h-BN [P6₃/mmc], hydrogen–hydrogen complex (Hᵢ–Hᵢ), at the measured lattice, charge 0, nearly C2h symmetry / PBEsol / H–H bond length at the defect 0.757 Å
zinc-blende SiGe [F-43m], interstitial H next to interstitial H, an ordered alloy, charge 0, C2v symmetry / PBEsol at r2SCAN's lattice / bond length r(H–H) in the defect center (64-site supercell, one k point) 0.798 Å